Calculations on KLaO2 [R-3m] (+3.6% biaxial strain in the (10-10) plane) with TASK yield a direction-averaged hole mass mh (harmonic mean) of 1.666 m_e.
With r2SCAN meta-GGA, we obtain for HfZr3O8 [R-3m] an atomic volume of 11 Å^3/atom.